DFT results

We ran revTPSS on SrGa2H2 [P-3m1] and found that its DOS near E_F (about ±0.2 eV) is 0.049 states/eV per atom.

When tetragonal Li₂BaP₂ (lithium barium phosphide) [I4/mmm] is calculated with revTPSS, the formation enthalpy is -0.93 eV per atom.